Computed values

LaSi10 (P63/mmc, #194) was studied in DFT (r2SCAN), where its mean Bader charge (La) equals 1.53 e and its mean Bader charge (Si) equals -0.15 e.
Within DFT (r2SCAN), V2PdPt (P4/mmm, #123) is found to have an interband ε2 (0.5 eV) of 61, an interband ε2 (0.75 eV) of 42, an interband ε2 (1 eV) of 42, an interband ε2 (1.25 eV) of 42, an interband ε2 (1.5 eV) of 35 and an interband ε2 (2 eV) of 32.
Within DFT (r2SCAN), Sb3O4F (P21/c, #14) is found to have a distance to the next valence band of 0.00 eV.
Fr5AmO6 (C2/m, #12) was studied in DFT (r2SCAN), where its energy of formation equals -1.70 eV/atom.